Computed values

Calculations on tetragonal V₂In [I4/mmm] (-3% (001) biaxial strain, out-of-plane dimension fixed) with r2SCAN yield a mean distance to the nearest neighbour of 2.569 Å, a shortest distance from In to its first shell of neighbours of 2.835 Å and a longest distance from In to its first shell of neighbours of 3.089 Å.
With PBEsol, we obtain for Mn2NiPt9 [P-3m1] (+2.4% biaxial strain in the (0001) plane, other dimensions held) a mean distance to the nearest neighbour of 2.738 Å, a shortest distance from Ni to its first shell of neighbours of 2.739 Å and a longest distance from Ni to its first shell of neighbours of 2.792 Å.
With r2SCAN, we obtain for monoclinic Sr₂ZnAl₆ [C2/m] (constrained to the Ca₂ZnAl₆ lattice) a mean distance to the nearest neighbour of 2.739 Å and a mean distance from the Sr site to its 17 nearest neighbours of 3.389 Å.
With r2SCAN, we obtain for tetragonal MgCdSc₈Zr₂ [I4/mmm] (+1.6% (110) biaxial strain, out-of-plane dimension fixed) a mean distance to the nearest neighbour of 3.200 Å, a shortest distance from Mg to its first shell of neighbours of 3.169 Å and a longest distance from Mg to its first shell of neighbours of 3.290 Å.